Calculated properties

crystal & case & functional & remark & calculated mean energy of the minority-spin N p level in the gap (above the valence band edge) [eV] & calculated bottom of the minority-spin N p level in the gap (above the valence band edge) [eV] & calculated top of the minority-spin N p level in the gap (above the valence band edge) [eV] & filling of the minority-spin N p level in the gap [%] & share on N of the minority-spin N p level in the gap [%] \\
\hline
SiC (polytype 4H, P63mc) with 7.6×10²⁰ cm⁻³ of N impurities at 1.56% occupancy of the Si sublattice & periodically repeated neutral dopants, k site coordinated by 4 C, r2SCAN lattice constants of the pristine host, site symmetry m, no SOC & LAK on r²SCAN geometries & not checked against measurements; another form is close in energy, and other methods may prefer it; the valence band edge is ill-defined & 2.33 & 2.17 & 2.42 & 0.0 & 27 \\